Computed values

BiSbTe3 (P2/m), interstitial As, an ordered alloy, with the pure elements as reservoirs by HSE06 (remark: an unsure finite-size correction; a lower state may be missing; not checked against measurements) => ΔHf (EF = E_VBM + Eg/2) 1.75 eV, lowest-formation-energy charge state at midgap 3 e, defect formation energy ΔHD,q (q = +3, EF = EV) 0.80 eV, defect formation energy ΔHD,q (q = -1, EF = EV) 2.15 eV
ordered In₀.₅Al₀.₅P (P4̄m2, tetragonal), Fe_Al defect, atoms exchanged with reservoirs of the pure elements by r²SCAN with HSE06 band edges (remark: not checked against measurements) => ΔHf (EF = E_VBM + Eg/2) 1.99 eV, lowest-formation-energy charge state at midgap -1 e
zinc-blende BP (F-43m), Nb on B's site, with the pure elements as reservoirs by HSE06 (remark: a hybrid suits this metal reservoir poorly; not checked against measurements) => ΔHf (EF = E_VBM + Eg/2) 5.21 eV, lowest-formation-energy charge state at midgap 0.00 e, defect formation energy ΔHD,q (q = +2, EF = EV) 4.18 eV, defect formation energy ΔHD,q (q = +1, EF = EV) 4.60 eV, defect formation energy ΔHD,q (q = 0, EF = EV) 5.21 eV
ordered Ga₀.₈₇₅Al₀.₁₂₅As (F4̄3m, cubic), Ge_As defect, ordered alloy, 16e site, 4 Ga neighbours at a mean 2.46 Å, pure elements as reservoirs by rev-vdW-DF2 with HSE06 band edges (remark: not checked against measurements) => ΔHf (EF = E_VBM + Eg/2) 0.91 eV, lowest-formation-energy charge state at midgap -1 e
silicon carbodiimide nitride (Aea2, orthorhombic), Niᵢ defect, atoms exchanged with reservoirs of the pure elements by r²SCAN with HSE06 band edges (remark: a lower state may be missing; not checked against measurements) => ΔHf (EF = E_VBM + Eg/2) 2.37 eV, lowest-formation-energy charge state at midgap 0.00 e